Calculated properties

ordered Hf₂In₀.₅Ga₀.₅ [C2/m], with the lattice vectors of Ti₄InGa / TM / density of states within about 0.2 eV of the Fermi level 0.516 states/eV per atom